Calculated properties

When Al4N3P (Cm) is calculated with DFT (r2SCAN), the longitudinal speed of sound in a polycrystal is 9.646 km/s, the transverse speed of sound in a polycrystal is 5.476 km/s and the elastic Debye temperature is 779.7 K. When YHf2N3 (P-3m1) (+2% uniaxial strain along [0001]) is calculated with DFT-PBEsol, the volume is 12.3 Å³/atom.